Computed values

Formula; Functional; Remark; Intrinsic activation energy of the surface step, from the adsorbed reactant [eV]
H atom transfer from adsorbed SiH2I to the Si-terminated (112) surface of tetragonal MoSi2, leaving SiHI*; rev-vdW-DF2; this method missed its lab check; 0.64
dissociation of adsorbed SiHBr into adsorbed SiBr and adsorbed H on the Si-terminated (021) surface of C49-TiSi2 (indexed with a < c < b); rev-vdW-DF2; this method missed its lab check; 0.24